Computed values

We ran RPBE on the (010) facet of Mn2Fe7Si3 (P-1) (remark: on the MnFe side of (010), next to Mn, at a higher saddle than the lowest, with the bond at 1.19 Å) and found that its ETS for N2 dissociation in RPBE is 0.24 eV.